Simulation summary

| Formula | Space group | Case | Functional | Result | experiment |
|---|---|---|---|---|---|
| ordered PtRuGe0.5Si1.5 | No. 6 | constrained to the Pt2Ni2GeSi3 lattice | PBEsol | mean distance to the nearest neighbour 2.393 Å; mean distance from the Ru site to its 10 nearest neighbours 2.571 Å | - |
| In2SbF | - | 2D sheet | PBEsol | mean distance to the nearest neighbour 2.464 Å; height between the outermost atoms 3.421 Å; lattice constant a 4.579 Å; mean distance from the F site to its 4 nearest neighbours 2.553 Å | - |
| cubic lead(II) titanate | No. 221 | Pmmm initial structure | r2SCAN | mean distance to the nearest neighbour 2.133 Å; lattice constant a 3.940 Å; shortest distance from Pb to another atom 2.786 Å | a = 3.964 Å (cubic perovskite, cubic phase) |
| yttrium orthoniobate (YNbO4) | No. 4 | uniaxial [001] strain of +2.25%, laterally clamped | PBEsol | mean distance to the nearest neighbour 2.014 Å; shortest distance from Nb to its first shell of neighbours 1.903 Å; longest distance from Nb to its first shell of neighbours 2.202 Å | - |